DFT results

[r²SCAN+U] MnAlF5 (Cmcm), (001) surface, ending in half a plane of AlF over 2 F: outer atoms move out from slab middle (Al) = -0.47 Å, outer atoms move out from slab middle (F) = 1.11 Å
[r²SCAN] MoSb2S (C2/m), (401) surface, ending in SbS over Mo: outer atoms move out from slab middle (S) = 0.03 Å, outer atoms move out from slab middle (Sb) = 0.17 Å
[r²SCAN+rVV10] defect chalcopyrite zinc aluminum telluride, (100) face, 2 Te termination above ZnAl2: outer atoms move out from slab middle (Te) = 0.13 Å
[r²SCAN] Al4Zn2Ca3 (No. 12), (20-1) face, half a plane of Ca termination above Zn: outer atoms move out from slab middle (Ca) = 0.11 Å
[r²SCAN] AgY2Se (No. 63), (010) face, Se termination above Y: outer atoms move out from slab middle (Se) = 0.14 Å
[r²SCAN] Y6S5 (No. 12), (10-1) face, Y6S5 termination above Y6S5: outer atoms move out from slab middle (S) = 0.18 Å
[r²SCAN] AgCu4Tb (No. 216), (100) face, half a plane of Ag termination above 2 Cu: outer atoms move out from slab middle (Ag) = -0.25 Å
[r²SCAN] Nb4CrS8 (No. 194), (10-10) face, half a plane of Nb termination above 2 S, 2 S, CrNb2, 2 S, 2 S, 2 Nb and 2 S: outer atoms move out from slab middle (Nb) = -0.26 Å